At the r²SCAN+rVV10 level, Ba3GeTe4 (Pmn21) shows a ⟨V_Bader⟩(Ba) of 29.7 Å^3, a ⟨V_Bader⟩(Ge) of 27.6 Å^3 and a ⟨V_Bader⟩(Te) of 52.7 Å^3. At the r2SCAN meta-GGA level, Ti4Mo5 (C2/m) shows a ⟨V_Bader⟩(Ti) of 10.8 Å^3 and a ⟨V_Bader⟩(Mo) of 19.9 Å^3. According to r2SCAN meta-GGA, Zr4Cr4Si7 (I4/mmm) has a ⟨V_Bader⟩(Zr) of 14.2 Å^3, a ⟨V_Bader⟩(Cr) of 11.3 Å^3 and a ⟨V_Bader⟩(Si) of 18.2 Å^3. At the r2SCAN meta-GGA level, La3Rh3Ga (Cmcm) shows a ⟨V_Bader⟩(La) of 22.6 Å^3, a ⟨V_Bader⟩(Rh) of 24.2 Å^3 and a ⟨V_Bader⟩(Ga) of 18.3 Å^3. According to r²SCAN+U, Ca2CrNbO6 (I4/m) has a ⟨V_Bader⟩(Ca) of 11.8 Å^3, a ⟨V_Bader⟩(Cr) of 7.4 Å^3, a ⟨V_Bader⟩(Nb) of 8.6 Å^3 and a ⟨V_Bader⟩(O) of 12.6 Å^3. According to r2SCAN meta-GGA, AgZnPO4 (P21/c) has a ⟨V_Bader⟩(Ag) of 20.5 Å^3, a ⟨V_Bader⟩(Zn) of 10.9 Å^3, a ⟨V_Bader⟩(P) of 2.8 Å^3 and a ⟨V_Bader⟩(O) of 15.5 Å^3. At the r²SCAN+rVV10 level, Tl3RhPa2Se6 (C2/m) shows a ⟨V_Bader⟩(Tl) of 27.5 Å^3, a ⟨V_Bader⟩(Rh) of 18.6 Å^3, a ⟨V_Bader⟩(Pa) of 19.7 Å^3 and a ⟨V_Bader⟩(Se) of 27.3 Å^3. According to r²SCAN+rVV10, Y4GeBi2 (I-42d) has a ⟨V_Bader⟩(Y) of 18.3 Å^3, a ⟨V_Bader⟩(Ge) of 36.9 Å^3 and a ⟨V_Bader⟩(Bi) of 42.0 Å^3. According to r²SCAN+U, Na2Mn2O3 (P43212) has a ⟨V_Bader⟩(Na) of 8.6 Å^3, a ⟨V_Bader⟩(Mn) of 13.0 Å^3 and a ⟨V_Bader⟩(O) of 17.0 Å^3. According to r2SCAN meta-GGA, La2Cu4AuSi3 (P-4m2) has a ⟨V_Bader⟩(La) of 20.8 Å^3, a ⟨V_Bader⟩(Cu) of 14.5 Å^3, a ⟨V_Bader⟩(Au) of 21.6 Å^3 and a ⟨V_Bader⟩(Si) of 18.4 Å^3. According to r2SCAN meta-GGA, Mn2Rh3Zn (Cmmm) has a ⟨V_Bader⟩(Mn) of 10.2 Å^3, a ⟨V_Bader⟩(Rh) of 17.0 Å^3 and a ⟨V_Bader⟩(Zn) of 10.8 Å^3. At the r²SCAN+rVV10 level, Ba2OClF (P3m1) shows a ⟨V_Bader⟩(Ba) of 26.5 Å^3, a ⟨V_Bader⟩(O) of 21.0 Å^3, a ⟨V_Bader⟩(Cl) of 33.7 Å^3 and a ⟨V_Bader⟩(F) of 15.4 Å^3. At the r2SCAN meta-GGA level, Pd3Te2 (R32) shows a ⟨V_Bader⟩(Pd) of 19.0 Å^3 and a ⟨V_Bader⟩(Te) of 25.3 Å^3. According to r²SCAN+rVV10, Ra3Mg2As4 (C2/m) has a ⟨V_Bader⟩(Ra) of 32.5 Å^3, a ⟨V_Bader⟩(Mg) of 7.5 Å^3 and a ⟨V_Bader⟩(As) of 42.0 Å^3. At the r2SCAN meta-GGA level, Cu6MnCm4S10 (P-1) shows a ⟨V_Bader⟩(Cu) of 12.3 Å^3, a ⟨V_Bader⟩(Mn) of 11.5 Å^3, a mean Bader volume per curium atom of 19.0 Å^3 and a ⟨V_Bader⟩(S) of 22.5 Å^3. At the r²SCAN+rVV10 level, ZrS2 (P63/mmc) shows a ⟨V_Bader⟩(Zr) of 12.3 Å^3 and a ⟨V_Bader⟩(S) of 30.9 Å^3. According to r2SCAN meta-GGA, BaCu3Sb2 (C2/m) has a ⟨V_Bader⟩(Ba) of 28.2 Å^3, a ⟨V_Bader⟩(Cu) of 14.7 Å^3 and a ⟨V_Bader⟩(Sb) of 31.1 Å^3. According to r2SCAN meta-GGA, ordered RhIn0.2Al0.8 (P4/mmm) has a ⟨V_Bader⟩(Rh) of 20.7 Å^3, a ⟨V_Bader⟩(In) of 15.3 Å^3 and a ⟨V_Bader⟩(Al) of 5.0 Å^3. At the r2SCAN meta-GGA level, Ca5Mo2N7 (P-1) shows a ⟨V_Bader⟩(Ca) of 13.0 Å^3, a ⟨V_Bader⟩(Mo) of 12.6 Å^3 and a ⟨V_Bader⟩(N) of 18.4 Å^3. According to r²SCAN+rVV10, Y2Se3 (Fddd) has a ⟨V_Bader⟩(Y) of 15.1 Å^3 and a ⟨V_Bader⟩(Se) of 37.4 Å^3. At the r2SCAN meta-GGA level, Hf5PdSn3 (P63/mcm) shows a ⟨V_Bader⟩(Hf) of 16.5 Å^3, a ⟨V_Bader⟩(Pd) of 21.2 Å^3 and a ⟨V_Bader⟩(Sn) of 27.8 Å^3. According to r²SCAN+U+rVV10, MnIn3Br5 (I4/mcm) has a ⟨V_Bader⟩(Mn) of 14.3 Å^3, a ⟨V_Bader⟩(In) of 28.5 Å^3 and a ⟨V_Bader⟩(Br) of 35.0 Å^3. At the r²SCAN+rVV10 level, Na5CeS4 (Immm) shows a ⟨V_Bader⟩(Na) of 10.4 Å^3, a ⟨V_Bader⟩(Ce) of 20.9 Å^3 and a ⟨V_Bader⟩(S) of 42.2 Å^3. At the r2SCAN meta-GGA level, Y9Mg4Pt (P63/mmc) shows a ⟨V_Bader⟩(Y) of 26.9 Å^3, a ⟨V_Bader⟩(Mg) of 30.9 Å^3 and a ⟨V_Bader⟩(Pt) of 39.5 Å^3.